Calculated properties

r2SCAN+rVV10 run on hydroxylated wurtzite ZnO(0001), with 5.6 bridging OH per nm², HfCl4 adsorbed on a full inhibitor layer of butanethiol (bound by BuSH + OH* → C4H9S* + H2O; 5.5 per nm²), less one molecule per cell,, 1.44 nm² cell (remark: the polar slab has an unscreened field) finished: d_min(Cl_molecule–Zn_surface) = 2.43 Å, nearest-neighbour distance from the molecule's Hf to inhibitor S = 2.72 Å, d_min(Hf_molecule–O_surface) = 2.09 Å, vertical position of the precursor's Hf atom relative to the topmost non-hydrogen atom of the unperturbed layer, positive above = -3.5 Å, adsorbate net charge from Bader analysis = -0.15 e